ordered Sn0.8Ge0.2Se2 (No. 164), neutral Li_i defect, pure-element reservoirs, 45-atom supercell; rVV10; formation energy: -1.82 eV
Ba2CN2Br2 (C2/m), (010) surface, 4.6 Å film; HSEsol; theoretical band gap: 4.14 eV
Bi2PtSr6 (No. 189), (10-10) slab, slab thickness = 15.2 Å; PBEsol; density of states within about 0.2 eV of the Fermi level: 0.685 states/eV per atom
In2STe2 (No. 8), neutral V_S defect, 35-atom simulation cell; HSE06; mean outward shift of the defect site's first shell of neighbours: -0.377 Å; largest shift of a host atom: 0.470 Å
ordered Hg0.25Zn0.75S (No. 156), (11-20) slab, slab thickness = 5.8 Å; r²SCAN+rVV10 (remark: doubtful: it includes the strain energy of another functional's geometry); surface energy: 0.55 J/m²
rock-salt ScSe (Fm-3m), Te substituting for Se, 1 in 16; PET-MAD-S 1.6 (machine-learned potential); substitution energy: 1.27 eV
chalcopyrite copper thiogallate (No. 122), Te_Cu defect, 1 in every 8 substituted; HSE06; theoretical gap between filled and empty levels: 0.978 eV; net spin moment of the cell: 1 μB; largest spin moment on one atom: 0.236 μB
Cu3Co3S8 (No. 166), neutral V_S defect (next to 2 Co and 2 Cu), pure-element reservoirs, 28-atom supercell; HSE06 (remark: doubtful: it includes the strain energy of another functional's geometry); formation energy: 0.79 eV
Cu5SbAs2Se8 (No. 1), far configuration; HISS; density of states within about 0.4 eV of the Fermi level: 0.298 states/eV per atom
NdP5 (No. 11), (001) slab, slab thickness = 10.4 Å; PBEsol (remark: doubtful: the result may owe much to the strain of another method's geometry); work function: 4.42 eV
ordered YTe0.5S0.5 (No. 160), (11-20) slab, slab thickness = 7.9 Å; MACE-MPA-0 (machine-learned potential); surface energy: 0.83 J/m²
zirconium disulphide (No. 227); LDA; volume: 22.0 Å³ per atom
Ni7Co2 (No. 162), (11-20) slab, slab thickness = 4.2 Å; MACE-MPA-0 (machine-learned potential); surface energy: 2.31 J/m²
ZrCs2Cl4Br2 (No. 12); r²SCAN; lattice constant a: 12.99 Å; lattice constant b: 7.448 Å; lattice constant c: 6.184 Å
Ba2GeNAs (P21/m), (010) surface, 8.4 Å film; r²SCAN+SOC (remark: doubtful: it includes the strain energy of another functional's geometry); surface energy: 0.44 J/m²
Pb2Cd2RbCs3 (No. 6), Bi_Pb defect (8-fold site), 1 in every 8 substituted; HSE06; theoretical widest gap near the Fermi level: 0.366 eV; theoretical gap between filled and empty levels: 0.000 eV
Ga5Al2Sb7 (P1), neutral Sb vacancy (site 1 of 4), 28-atom cell, from the pure elements; PBEsol; formation energy: 3.00 eV
MoZnN2 (No. 186), neutral V_Mo defect, pure-element reservoirs, 32-atom supercell; r²SCAN; formation energy: 7.00 eV
TiS (P63/mmc), (11-20) surface, 8.0 Å film; mBEEF (remark: doubtful: it includes the strain energy of another functional's geometry); surface energy: 1.07 J/m²
SrAu4ZnIn (I-4m2), (100) surface, 3.5 Å film; LDA; theoretical band gap: 0.00 eV
4H hexagonal metallic silver, Bi_Ag defect (site 1 of 2), 1 in every 48 substituted; v2-sregTM; density of states within about 0.4 eV of the Fermi level: 0.272 states/eV per atom
YNi4Ga2Al (R-3m), (11-20) surface, 4.0 Å film; r²SCAN; surface energy: 1.68 J/m²
AgBaSeF (No. 129), (100) slab, slab thickness = 4.3 Å; r²SCAN; electron affinity: 2.75 eV
Al6Ni3PtCo2, thin (100)-oriented layer, ~12 Å thick ({102} of the parent tetragonal lattice), outermost Co replaced by Ru; HSE06 (remark: doubtful); work function: 4.81 eV